Within PBEsol+D3(BJ), tetragonal In3Au4Zn (space group P4/mmm, No. 123) is found to have a density of states within about 0.2 eV of the Fermi energy of 0.409 states/eV per atom. trigonal Ca2DyO3 (space group P-3m1, No. 164) was studied in MACE-MPA-0 (machine-learned potential), where its frequency of the lowest Γ-point optical mode (negative values denote imaginary frequencies) equals 104.4 cm⁻¹. ScZrSnC (space group P-3m1) was studied in vdW-DF-cx, where its V/N equals 17.9 A^3/atom. tetragonal CdAl2SiN4 (space group I-42m, No. 121) (P = 10 GPa) was studied in DFT-r2SCAN (remark: without LO-TO splitting), where its highest Γ-point phonon frequency equals 890 cm⁻¹.